Task: estimate the BEEF-vdW (Quantum ESPRESSO, free layers: 2, layers: 4) result for O on Ta(110).
Answer: O adsorption energy at 1/4 ML -4.83 eV and change in work function at 1/4 ML -0.23 eV

Q: What does PET-MAD (a learned potential) give for the F-doped Mo Σ3(112) grain boundary (interstitial site 1)?
A: The segregation energy per defect is -1.90 eV, the boundary energy is -1.90 J/m² and the excess volume is 0.850 Å.

Q: What does PET-MAD (a learned potential) give for Si migration along the Si⁰–Hf–O path, with Hf substituting for Si³⁺, at the Si(110)/SiO2 interface (model A, entry 8, Si–Si distance 2.34 Å, Si–O–Si angle 134°)?
A: The formation energy relative to the atom in crystalline Si is 2.58 eV and the energy change in the hop is 0.567 eV.

Task: estimate the PET-MAD (a learned potential, unrelaxed) result for Sb for Si in plane 1 (site 1, with 4 Si as neighbours) at a contact of amorphous Ni0.50Si0.50 on Si, sample 3.
Answer: segregation energy from the bulk -0.538 eV

Task: estimate the a tunnelling model on HSE06+SOC result for substitutional In on Si site 4 of plane 2, with 4 Si nearest neighbors, in sample 2 of an amorphous Mo0.33Si0.67 contact to Si.
Answer: log10 of the contact resistivity in Ω cm² -8.72

Q: What does RPA (VASP) give for O on Be(0001)?
A: The O adsorption energy at 1/4 ML is -4.02 eV, the O adsorption energy from 1/4 to 1/2 ML is -3.65 eV and the O adsorption energy from 1/2 to 1 ML is -1.39 eV.

Task: estimate the a tunnelling model on r²SCAN (VASP, relaxed) result for S substituted for Ge in an amorphous Ti0.50(Si,Ge)0.50 contact layer on Si0.5Ge0.5 (wide sample 3, site 10, 6 Ti and 1 Ge neighbors).
Answer: log10 of the contact resistivity in Ω cm² -8.94

Task: estimate the PET-MAD (a learned potential) result for interfacial B diffusing along the Ge-N-Si(II) pathway at SiO2/Si(001) strained by +5.0% (one Si(II) replaced by Ge and one O by N, model A, across site no. 14, θ(Si-O-Si) = 142°).
Answer: energy change in the hop 0.555 eV and migration barrier 2.00 eV

Task: estimate the r2SCAN meta-GGA result for the B-doped a-Ti0.50Si0.50/Si contact (wide-cell sample 7, dopant on Si site 8 in plane 4, with 4 Si neighbors).
Answer: volume added by the dopant -12.4 Å³, energy left once the dopant is taken out 0.0012 eV and volume change left once the dopant is taken out, in size 0.32 Å³

Q: What does PET-MAD (a learned potential, unrelaxed) give for a substitutional selenium impurity at the Si0.5Ge0.5/amorphous Ti0.50(Si,Ge)0.50 junction (sample 2, atomic plane 1, germanium site 2, adjacent to 3 titanium, 2 germanium and 1 silicon atoms)?
A: The segregation energy from the bulk is -1.69 eV.

Task: estimate the PET-MAD (a learned potential) result for the O-doped Σ3(111) Cu grain boundary (dopant at interstitial site 2, large-volume Cu site vacant, 2-fold supercell).
Answer: segregation energy per defect -0.661 eV, boundary energy -0.167 J/m² and excess volume 1.65 Å

Task: estimate the BEEF-vdW (VASP) result for chemisorbed O on 1 ML Tc/Pt(111).
Answer: O adsorption energy at 1/4 ML -3.53 eV, O adsorption energy from 1/4 to 1/2 ML -3.24 eV, O adsorption energy from 1/2 to 1 ML -2.86 eV, change in work function at 1/4 ML 0.0076 eV and upright O vibration at 1/4 ML 449 cm⁻¹